According to HSE06, the (010) surface of Na2CrF4 in P21/c (4.7 Å film) has a valence band maximum below the vacuum level of 4.68 eV.
At the LDA level, the (110) surface of rock-salt lithium iodide (10.5 Å slab) shows a valence band maximum below the vacuum level of 5.97 eV. In experiments on LiI (Fm-3m), the ionisation energy is 7.3 eV (photoemission threshold).
According to r2SCAN, the (001) surface of scheelite LuNbO4 in I41/a (8.1 Å film) has a valence band maximum below the vacuum level of 7.67 eV.
At the r²SCAN+rVV10 level, the (10-10) surface of trigonal Cs$_{3}$F$_{2}$Cl in P-3m1, trigonal (3.8 Å slab) shows a valence band maximum below the vacuum level of 5.11 eV.
At the r2SCAN level, the (010) surface of monoclinic potassium hexafluoroarsenate(V) (KAsF$_{6}$) in C2/m, monoclinic (11.5 Å slab) shows a valence band maximum below the vacuum level of 9.95 eV.
According to HSE06, a neutral vacant selenium site (Va$_\text{Se}$) (next to 1 Mn and 2 Pt) in a sheet of MnPt$_{2}$Se$_{6}$ (27 atoms/cell) has a valence band maximum below the vacuum level of 5.65 eV.
According to PBEsol+D3(BJ), the (001) surface of monoclinic LiBeN in P2$_{1}$/c, monoclinic (11.8 Å slab) has a valence band maximum below the vacuum level of 5.09 eV.
At the HSE06 level, the (100) surface of orthorhombic sodium trifluorocuprate (NaCuF$_{3}$) in Pnma, orthorhombic (8.3 Å slab) shows a valence band maximum below the vacuum level of 8.40 eV.
According to TASK, the (11-20) surface of LiSrP in P63/mmc (8.7 Å film) has a valence band maximum below the vacuum level of 3.05 eV.
At the HSE06+D3 level, a sheet of monoclinic LiZnCl$_{3}$ in C2/m, monoclinic (2L) shows a valence band maximum below the vacuum level of 8.86 eV.
According to vdW-DF-cx, the (010) surface of monoclinic La$_{3}$NPBi in P2$_{1}$/m, monoclinic (8.6 Å slab) has a valence band maximum below the vacuum level of 2.68 eV.
At the PBEsol level, the (100) surface of tetragonal MgGa$_{2}$GeN$_{4}$ in I-42m, tetragonal (11.4 Å slab) shows a valence band maximum below the vacuum level of 5.95 eV.
At the PBEsol+D3(BJ) level, a (10-10) film of NaSrBi (~7 Å thick, indexed on the ordered crystal's axes, outermost Sr replaced by Ca) shows a valence band maximum below the vacuum level of 3.52 eV.
According to PBEsol, the (010) surface of monoclinic LuO$_{2}$ in C2/m, monoclinic (3.6 Å slab) has a valence band maximum below the vacuum level of 4.90 eV.
At the SCAN+rVV10 level, the (100) surface of tetragonal Pb$_{2}$OF$_{2}$ in P4$_{2}$/nmc, tetragonal (16.3 Å slab) shows a valence band maximum below the vacuum level of 6.65 eV.
According to r²SCAN+D3(BJ), the (010) surface of MgCdO2 in Pmmn (6.7 Å film) has a valence band maximum below the vacuum level of 5.13 eV.
According to PBEsol, the (100) surface of In6P5As in C2 (18.8 Å film) has a valence band maximum below the vacuum level of 5.11 eV.
At the HISS level, the (100) surface of orthorhombic Lu$_{2}$TlF$_{7}$ in Cmmm, orthorhombic (3.4 Å slab) shows a valence band maximum below the vacuum level of 10.18 eV.
At the PBEsol level, the (100) surface of SrSeO3 in Pnma (6.2 Å film) shows a valence band maximum below the vacuum level of 5.71 eV.
According to HSE06+D3, a sheet of triclinic NbSeSI$_{2}$ in P-1, triclinic (1L nanosheet) has a valence band maximum below the vacuum level of 5.85 eV.
At the PBEsol level, the (11-20) surface of Cs2SiH6 in P-3m1 (11.5 Å film) shows a valence band maximum below the vacuum level of 3.71 eV.
At the LDA level, the (010) surface of Cs2BaI4 in C2/m (10.1 Å film) shows a valence band maximum below the vacuum level of 5.79 eV.
According to HSE06, the (100) surface of KPbF2Br in Cmcm (5.9 Å film) has a valence band maximum below the vacuum level of 7.25 eV.
At the PBEsol level, the (100) surface of orthorhombic CaTiN$_{2}$ in Pmmn, orthorhombic (9.0 Å slab) shows a valence band maximum below the vacuum level of 3.68 eV.